Computed values

We ran r²SCAN on HgZn4STe4 [Cm] and found that its a-axis length is 7.443 Å, its length of lattice vector b is 21.34 Å and its lattice parameter c is 4.304 Å. We ran HSE06 on Na$_2$CdSnCl$_6$ [R3] and found that its a-axis length is 7.005 Å and its lattice parameter c is 18.88 Å. We ran r²SCAN on Cl substituting for O (site 1 of 4) in Cu$_2$As$_2$O$_7$ (copper pyroarsenate) [C2/c] (site fraction 1/28) (remark: not the ground state) and found that its a-axis length is 7.625 Å, its length of lattice vector b is 8.232 Å, its lattice parameter c is 9.901 Å, its average bond length at the dopant site (2 nearest neighbors) is 2.318 Å and its volumetric strain based on volume per atom is 4.707 %. When WIr$_2$Al [P4/mmm] is calculated with r²SCAN, the a-axis length is 2.839 Å, the lattice parameter c is 7.015 Å, the mass per unit volume is 17.48 g/cm³, the mean nearest-neighbour distance is 2.625 Å and the minimum nearest-neighbour distance is 2.583 Å. We ran r²SCAN on Be$_3$Zn$_4$Te$_7$ [R3m] and found that its a-axis length is 4.188 Å and its lattice parameter c is 72.03 Å. When Mn substituting for Fe (8-fold site) in Fe$_5$Al$_6$ [C2/m] (site fraction 1/15) is calculated with PBEsol, the a-axis length is 7.022 Å, the length of lattice vector b is 11.94 Å, the lattice parameter c is 4.007 Å, the average bond length at the dopant site (8 nearest neighbors) is 2.529 Å and the volumetric strain based on volume per atom is 0.111 %. When Hf$_2$Co$_3$Al [P6$_3$/mmc] is calculated with PBEsol, the a-axis length is 5.000 Å, the lattice parameter c is 7.578 Å, the mass per unit volume is 11.35 g/cm³, the mean nearest-neighbour distance is 2.519 Å and the minimum nearest-neighbour distance is 2.412 Å. We ran HSE06 on N substituting for O (next to 2 H) in H$_2$FePO$_5$ [C2/c] (10% N substitution) (remark: not the ground state) and found that its a-axis length is 6.761 Å, its length of lattice vector b is 7.860 Å, its lattice parameter c is 7.400 Å, its average bond length at the dopant site (2 nearest neighbors) is 1.038 Å and its volumetric strain based on volume per atom is -0.342 %.